Calculated properties

## O7Ru2Sr2 (I41/amd, #141), nitrogen on the oxygen site (NO) (next to 4 Sr), 1 out of 28
DFT-r2SCAN results
electronic DOS in a window of about ±0.4 eV centered on the Fermi energy: 0.314 states/eV per atom
spin polarization ratio near the Fermi energy: -73.52 %
maximum atom-resolved spin moment: 1.694 μB

## CdS12Ta5 (P31m, #157), intermediate pair configuration
HSE06+D3(BJ) results
remark: doubtful: it includes the strain energy of another functional's geometry
pair interaction energy E_int (negative values indicate attraction): -1.072 eV

## AgMoZr6 (C2/m, #12), rhenium on the molybdenum site (ReMo), 1 out of 4
PET-OMat-S (machine-learned potential) results
substitution energy: -0.46 eV

## HfWO4 (I41md), (110) surface, 9.6 Å film
DFT-r2SCAN results
avg. NN distance rNN: 1.931 angstrom
slab thickness between the outermost nuclei: 9.518 angstrom
shortest interatomic contact: 1.816 angstrom

## PtTa5 (Cmmm, #65)
EAM (force field) results
bulk elastic modulus: 190 GPa

## Ni3Ru7 (P-6m2, #187)
DFT-r2SCAN results
ΔHf: 0.08 eV/atom

## NaC (sodium carbide) (Immm, #71), (010) slab, slab thickness = 16.2 Å
DFT (LDA) results
remark: doubtful: it includes the strain energy of another functional's geometry
specific surface energy: 0.62 J m⁻²

## CaLa (P4/nmm)
DFT-r2SCAN results
remark: doubtful
mean Fermi velocity ⟨vF⟩: 3.033 10⁵ m/s

## B2Fe5Si (I4/mcm, #140), cadmium on the silicon site (CdSi), 1 out of 4
DFT-HSE06 results
substitution energy: 3.09 eV

## C4O3Ti8 (C2/m, #12), neutral missing carbon atom (VC) (site 3 of 3), 30-atom supercell
HISS results
electronic DOS in a window of about ±0.4 eV centered on the Fermi energy: 0.348 states/eV per atom

## In2Ni9Sn (P4/mmm, #123), palladium on the nickel site (PdNi) (site 1 of 4), 1 out of 36
MACE-MPA-0 (machine-learned potential) results
substitution energy: -0.16 eV

## Al4MgY (P-3m1, #164), tin on the magnesium site (SnMg), 1 out of 6
TM results
substitution energy: 0.12 eV

## Hf2CoGe2 (Cmmm), Ni substituting for Co, 1 in 6
DFT-PBEsol results
electronic DOS in a window of about ±0.4 eV centered on the Fermi energy: 0.465 states/eV per atom

## Au3Ba2O6Sr (C2/m, #12)
DFT-PBEsol results
electronic DOS in a window of about ±0.4 eV centered on the Fermi energy: 1.075 states/eV per atom
maximum phonon frequency at Γ (simulation cell): 672.5 cm⁻¹
mixing enthalpy with respect to R-3m BaAuO2 and R-3m SrAuO2: 1.410 meV atom⁻¹

## Ti4Ir7Si6 (Im-3m)
vdW-DF3-opt1 results
electronic DOS in a window of about ±0.4 eV centered on the Fermi energy: 0.707 states/eV per atom

## Fe5Sn (P-3m1, #164), (10-10) slab, slab thickness = 7.1 Å
PBEsol+DMFT results
largest long-lived d-shell local moment in the paramagnetic state: 2.497 μB
maximum short-time (τ = 0) d-shell moment: 2.706 μB

## CuGaTe2, (110) film, about 8 Å thick
SCAN results
electron affinity (EA): 3.91 eV

## CoGeSn (F-43m, #216)
DFT-HSE06 results
electronic DOS in a window of about ±0.2 eV centered on the Fermi energy: 0.407 states/eV per atom
mean Fermi velocity ⟨vF⟩: 7.541 10⁵ m/s

## EuHgS4Sn (Ama2, #40), neutral missing europium atom (VEu), 28-atom supercell
DFT-r2SCAN results
electronic DOS in a window of about ±0.4 eV centered on the Fermi energy: 0.556 states/eV per atom
spin polarization ratio near the Fermi energy: 58.97 %
net spin magnetic moment per cell: 19.17 μB
maximum atom-resolved spin moment: 6.618 μB

## EuIrSn2 (Cmcm), (001) surface, 7.5 Å film
DFT-PBEsol results
electron work function: 3.98 eV

## CrPt6Y (P4/mmm, #123), neutral yttrium antisite on the platinum site (YPt) (next to 8 Pt and 4 Y), 32-atom supercell
DFT-HSE06 results
maximum atom-resolved spin moment: 3.446 μB

## BaBr6Ca2 (P-31m, #162), (11-20) slab, slab thickness = 11.0 Å
DFT-PBEsol results
E_vac − E_VBM: 6.99 eV

## C3Mo2W4 (Cm, #8), (010) slab, slab thickness = 13.5 Å
DFT-r2SCAN results
electronic DOS in a window of about ±0.2 eV centered on the Fermi energy: 0.631 states/eV per atom

## CuO6RhSr2, (100)-oriented slab, thickness ≈ 10 Å, S substituted for the outermost O
DFT-HSE06 results
remark: doubtful
E_vac − E_VBM: 6.32 eV